Computed values

antipolar orthorhombic Pbca HfO$_2$ with a scandium cation fraction of 6.25% and a compensating oxygen-vacancy concentration of 1.56% of O sites, epitaxial constraint: polar phase (001), biaxial strain +3%, orientation of lowest energy for this phase, 1 SQS, Hf$_{30}$Sc$_2$O$_{63}$ | HSE06 on r²SCAN+rVV10 geometries (remark: not checked against measurements) | total energy relative to the ferroelectric orthorhombic (Pca2_1) film -16.8 meV per formula unit
Mo [Im-3m], randomly placed Mn atoms on Mo sites, 3.0 per 100 lattice sites, begun with parallel moments | r²SCAN on PBEsol geometries (remark: this functional tends to overestimate metals' moments) | electronic density of states at the Fermi energy, N(E$_F$) 0.53 states/(eV atom)
I loss from MoI$_4$* to give MoI$_3$* and I* on the Si-terminated (112) facet of tetragonal-phase MoSi$_2$ already carrying 7.3 H adatoms per nm², lateral cell area: 1.24 nm² | harmonic transition-state theory on rev-vdW-DF2 (remark: this method missed its lab check on clean surfaces' barriers; the surface itself rearranges; the layer rearranges into a higher form than its reference, and a lower one may exist; may be too fast, as any rise to the separated fragments isn't counted) | log10(reaction probability per collision from the gas) at 300 °C, site blocking by the layer ignored 0.0
a-In-Ga-O (cation ratio In:Ga = 1:2), O atom (bonded to 4 Ga; 3.60 Å from the defect) at interstitial H (charge +1; as a hydroxyl; nearest metals Ga at 2.3 Å, Ga at 2.7 Å, In at 2.7 Å, Ga at 2.8 Å and Ga at 2.9 Å) | r²SCAN (remark: such values missed their lab check; a learned potential made the glass; includes a lasting rearrangement of the glass) | ¹⁷O C_Q -3.58 MHz | EFG asymmetry parameter η 0.69
Si DB with N_2O backbonding near the Si$_4$O$_5$N$_2$/Si(001) interface, 4.1 Å into the amorphous Si4O5N2 from interface 1, total charge 0, reaction: Si-H + HCl → Si-Cl + H2 | r²SCAN + transition-state theory with a kT/h prefactor (remark: one path at one site in one model; not checked against measurements) | log10 of the ZPE-corrected forward rate constant in s⁻¹ at 125 °C 5.6 | log10 of the ZPE-corrected forward rate constant in s⁻¹ at 400 °C 8.8 | base-10 logarithm of the reverse rate constant (s⁻¹) including zero-point energy at 125 °C 4.2 | base-10 logarithm of the reverse rate constant (s⁻¹) including zero-point energy at 400 °C 8.0
product complex of the gas-phase abstraction V(N(CH3)2)4 + OH → V(CH3NCH2)(N(CH3)2)3 + H2O, triplet spin state | ωB97X-D3(BJ) | molar entropy at 298 K and 1 bar referenced to the isolated reactants -118.0 J/(mol K) | sum of Hirshfeld atomic charges Σq over the fragment from reactant 1 0.22 e | fragment spin population of reactant 1 2.00
solution-phase reaction Si(NH$_2$)(NHSiH$_3$)$_3$ + H$_3$PO$_4$ → NH$_3$ + Si(NHSiH$_3$)$_3$(OP(O)(OH)$_2$) with water as the solvent, 1 M in pure H2O, no dissociation, no explicit solvent waters | LC-ωPBE-D3(BJ)/SMD//B3LYP-D4 (remark: checked against only a few measurements) | ΔG$_{rxn}$ at 25 °C -50.6 kJ mol⁻¹
a Si vacancy with added 2 H near the interface of nitrided SiO2 on 4H-SiC(11-20), 2.2 Å into the 4H-SiC from interface 1 | HSE (remark: one site in one model) | spin-only total magnetic moment of the supercell, charge state +1 1 μ_B | highest Hirshfeld atomic spin density, on C, q = +1 0.59 μ_B
the aqueous cleavage of the Si-Ge bond of SiH2(OH)-GeH3 (a cluster model of SiGe) by HF with H3O⁺, 3 further explicit waters, etchant at 1 mol/L, its parts already together, associative path | ωB97M-V/C-PCM//B3LYP-D4 (remark: this method missed its lab check; ωB97M-V's barriers for Ge and SiGe are far above those from measured etch rates) | overall free-energy barrier ΔG‡ (25 °C, largest climb from the reactants or any earlier minimum) 103.8 kJ mol⁻¹ | per-bond log10 TST rate (rate in s⁻¹) for 1 M preassociated etchant at T = 25 °C -5.4
reactant complex of the gas-phase oxygen transfer MoBr$_4$ + N$_2$O → MoOBr$_4$ + N$_2$, triplet spin state | ωB97X-D3(BJ) | molar entropy at 298 K and 1 bar referenced to the isolated reactants -126.3 J/(mol K) | sum of Hirshfeld atomic charges Σq over the fragment from reactant 1 -0.10 e | fragment spin population of reactant 1 1.99
plasma-free ALD of Ru metal on Ru(10-11) with bis(cyclopentadienyl)ruthenium(II) and CH$_3$OH, doses: 10 Pa for 2 s then 100 Pa for 10 s, with 5 s purges | a mean-field microkinetic model on optB88-vdW//rev-vdW-DF2 (worse than guessing on published processes) (remark: this model missed its lab check; the model has no sink for the precursor's carbon, so any that stays limits growth; no growth of Ru, with solid C favoured; that may be false, as this functional puts deposition too far uphill) | net Ru GPC at 100 °C 0.00 atoms/nm² | net Ru GPC at 200 °C 0.00 atoms/nm² | net Ru GPC at 300 °C 0.00 atoms/nm² | net Ru GPC at 400 °C 0.00 atoms/nm²
a-InGaZnO$_4$ (6.9 OH/nm²), band of the bend of OH bonded to Ga (one mode per cell) at the reacting site before the step O-SnMe3* + H2O → O-SnMe2(OH)* + CH4 (earlier: SnMe4 binds at O-H and loses Me as CH4), A$_{cell}$ = 1.2 nm² | rev-vdW-DF2 (remark: such values missed their lab check in r2SCAN+rVV10; one small patch, and a learned potential made the glass) | harmonic vibrational wavenumber ν̃ 813 cm⁻¹